Calculated properties

* barium gold germanide (Ba₂Au₅Ge₃) (P4̄m2), neutral V(Au) (site 4 of 4), 30-atom cell, from the pure elements: PET-OMat-S (machine-learned potential) formation enthalpy 0.71 eV
* aluminum indium arsenide (AlIn₂As₃) (Cmc2₁): DFT-PBEsol average volume per atom 26.2 A^3/atom
* K₄Ca₄As₃P (I4mm): DFT-PBEsol E_f -0.84 eV/atom
* BiAsSe₃ (R3m): rVV10 single-crystal elastic constant C33 48.26 GPa, single-crystal elastic constant C44 25.37 GPa, ν (Hill average) 0.262
* BaScZn2 (P4/mmm): EV93 near-Fermi-level density of states (DOS, window half-width ≈ 0.2 eV) 0.695 states/eV per atom, mean Fermi speed 4.351 10⁵ m/s
* In2Ga3As3Sb2 (I-4m2), neutral Ga vacancy (next to 4 Sb), 30-atom cell, from the pure elements: DFT (r2SCAN) formation enthalpy 2.68 eV
* CdAl₄SbAs₃Se (Pm): DFT-PBEsol average volume per atom 25.0 A^3/atom
* rubidium osmium fluoride (Rb₂OsF₆) (Fm3̄m), (111) slab, 14.9 Å film: DFT (LDA) near-Fermi-level density of states (DOS, window half-width ≈ 0.2 eV) 0.886 states/eV per atom, spin polarization near the Fermi level -100 %, maximum site-projected spin moment 1.536 Bohr magnetons
* NiCu2Al3 (P4/mmm), (110) surface, 10.4 Å film: hybrid DFT (HSE06) electron work function 4.67 eV
* EuCu2Al (C2/m): DFT (r2SCAN) net magnetization 1.80 Bohr magnetons per atom
* BaTiAs₂O₈ (P3̄): DFT-PBEsol absorption edge at α = 10 μm⁻¹ 3.362 eV, reflectance at 589 nm 14.28 %, real part of the complex refractive index at 589 nm 2.215, imaginary part of the refractive index at 589 nm 0.000, real part of the complex refractive index at 193 nm 1.779, imaginary part of the refractive index at 193 nm 0.951
* RhPt2Zn4 (I4/mmm), neutral Rh-on-Zn antisite, 28-atom cell, from the pure elements: PET-OMAD-S (machine-learned potential) (remark: doubtful: it relaxed to a cell whose proportions differ from the given one's by over 8%) formation enthalpy 1.93 eV
* Pd2NiTe6 (P-31m): DFT-PBEsol (remark: doubtful: two programs disagree under PBEsol) E_f -0.29 eV/atom
* In3Al2P2As3 (Imm2), (100) surface, 4.1 Å film: PET-OMat-S+D3(BJ) (machine-learned potential) surface energy 0.69 J/m²
* K₂Cu₃Se₄O₁₂ (P1̄), neutral V(O) (site 3 of 6), 42-atom cell: r2SCAN+D4 (remark: doubtful: the moment doesn't fit the electron count, so bands are partly filled on this k-mesh) calculated largest spacing between adjacent energy levels near the Fermi level 1.853 eV, calculated HOMO-LUMO energy gap ΔE_HL 0.000 eV
* Ag₃SbSe₃ (R3̄): hybrid DFT (HSE06) unit-cell parameter a 7.515 angstrom, lattice parameter c 21.10 angstrom